MnIr0.25Rh0.75 (#221), random alloy
functional: r2SCAN meta-GGA
mean sizes of spin moments in atomic spheres (Mn): 3.85 μB
mean sizes of spin moments in atomic spheres (Ir): 0.10 μB
mean sizes of spin moments in atomic spheres (Rh): 0.17 μB

Co0.5Mg0.5CrO4 (Cmcm), random alloy
functional: r2SCAN+U
mean sizes of spin moments in atomic spheres (Co): 2.58 μB

Cd0.938Cr0.062Se (#186), random alloy
functional: r2SCAN+rVV10
mean sizes of spin moments in atomic spheres (Cr): 3.43 μB

In2V0.625Ti0.375O5 (#33), random alloy
functional: r2SCAN+U
mean sizes of spin moments in atomic spheres (V): 0.75 μB

Ni0.625Cu0.375WO4 (#13), random alloy
functional: r2SCAN+U
mean sizes of spin moments in atomic spheres (Ni): 1.70 μB
mean sizes of spin moments in atomic spheres (Cu): 0.70 μB

Sr2V0.733Rh0.267O4 (I4/mmm), random alloy
functional: r2SCAN+U
mean sizes of spin moments in atomic spheres (V): 0.51 μB

Cu2Cd0.25Mn0.75GeS4 (#31), random alloy
functional: r2SCAN meta-GGA
mean sizes of spin moments in atomic spheres (Mn): 4.16 μB

LaV0.125Sc0.875O3 (#62), random alloy
functional: r2SCAN+U
mean sizes of spin moments in atomic spheres (V): 1.52 μB

V0.25Ti0.75N (Fm-3m), random alloy
functional: r2SCAN meta-GGA
mean sizes of spin moments in atomic spheres (Ti): 0.06 μB
mean sizes of spin moments in atomic spheres (V): 1.33 μB

Sc0.25Mn0.75B2 (P6/mmm), random alloy
functional: r2SCAN meta-GGA
mean sizes of spin moments in atomic spheres (Mn): 3.05 μB

Ni0.125Mg0.875O (#225), random alloy
functional: r2SCAN+U
mean sizes of spin moments in atomic spheres (Ni): 1.69 μB

Ni0.375Mg0.625TiO3 (#148), random alloy
functional: r2SCAN+U
mean sizes of spin moments in atomic spheres (Ni): 1.69 μB